Simulation summary

Formula  System  Method  Remark  Result
zinc on the hafnium site near the interface of a-HfO₂ on a-InGa₃Zn₂O₈  0.1 Å into the amorphous InGa3Zn2O8 from interface 1, at a site bonded to 6 O  HISS  one site in one model; shallow levels aren't counted; includes a wider rearrangement of the stack; its depth differs with its charge  q(EF = E_VBM), a-InGa₃Zn₂O₈ 2 e; stable charge state with the Fermi level at the conduction band minimum of a-InGa₃Zn₂O₈ -2 e
5-coordinated surface site of GaF₃ (011̄2)  reaction Ga* + 3 F* + 2 SiH4(g) → Ga vacancy + GaH2F(g) + 2 SiH3F(g) at a top Ga atom (originally bonded to 5 F), 2.01 nm² cell  RPBE//r²SCAN+rVV10  r2SCAN+rVV10 missed its lab check on which materials etch  total reaction energy per atom removed 1.17 eV
a-GaZnO (Ga:Zn = 1:2)  Zn atom (neighbours O at 1.90, 1.99 and 2.00 Å; H at 1.68 Å; nearest metal Zn at 2.56 Å; 1.68 Å from the defect) at interstitial H (charge -1; as H on metal; nearest metals Zn at 1.7 Å, Zn at 1.7 Å, Zn at 2.6 Å, Ga at 2.7 Å and Zn at 2.7 Å)  HSE06 on r²SCAN geometries  such values missed their lab check; a learned potential made the glass; usually not the lowest form at this charge; the sign means little, as η is near 1  ⁶⁷Zn quadrupole coupling constant (C_Q) 18.9 MHz; ηQ 0.93
zinc-blende indium monophosphide  phosphorus–beryllium defect pair (P_{In}–Be_{In}), charge 0, Cs symmetry  r²SCAN  further local modes may be missing  Be–P separation averaged over 3 neighbours of the defect's beryllium atom (64-site supercell, single-k-point sampling) 2.253 Å; mean P–P distance (defect P to 3 neighbours, 64-site cell, 1 k-point) 2.293 Å; net integrated spin magnetization 1 μ_B